Computed values

amorphous In–Ge–Te (20 at.% In, 50 at.% Ge and 30 at.% Te)
functional: r2SCAN with HSE06's shift
remark: a learned potential made the glass; this method failed a lab check: Tauc gap, between like materials
calculated Tauc-plot optical bandgap: 0.267 eV

amorphous Al80Si20 oxynitride with 34% N
functional: r2SCAN+rVV10
remark: a learned potential made the glass
material density: 3.096 g/cm3
Young modulus: 189 GPa
average cation coordination: 4.32
average distance between bonded atoms: 1.814 Å
energy of formation from the elements: -2.48 eV per atom

amorphous Sn0.78Al0.11Zn0.11O1.835
functional: r2SCAN with HSE06's shift
remark: a learned potential made the glass
calculated Tauc-plot optical bandgap: 2.28 eV
refractive index at 633 nm: 2.050

amorphous Ga0.3Ge0.1Te0.44Se0.16
functional: r2SCAN with HSE06's shift
remark: a learned potential made the glass
refractive index at 1550 nm: 3.272

amorphous Si20S46Te34
functional: r2SCAN+rVV10
remark: a learned potential made the glass
material density: 3.406 g/cm3
Young modulus: 14.6 GPa
average atomic coordination: 2.45
average distance between bonded atoms: 2.336 Å
energy of formation from the elements: -0.330 eV per atom

amorphous Nb0.25Ge0.13Bi0.05Te0.57O2.1
functional: r2SCAN+rVV10
remark: a learned potential made the glass
material density: 5.308 g/cm3
Young modulus: 56.6 GPa
average cation coordination: 4.62
average distance between bonded atoms: 1.968 Å
energy of formation from the elements: -1.68 eV per atom

amorphous W60Zr40
functional: r2SCAN
remark: a learned potential made the glass
material density: 12.79 g/cm3
average atomic coordination: 12.7
average distance between bonded atoms: 3.018 Å
energy of formation from the elements: 0.264 eV per atom

amorphous Zr55Si38Al7 oxynitride with 34% N
functional: r2SCAN+rVV10
remark: a learned potential made the glass
material density: 4.472 g/cm3
Young modulus: 141 GPa
average cation coordination: 5.23
average distance between bonded atoms: 2.003 Å
energy of formation from the elements: -2.65 eV per atom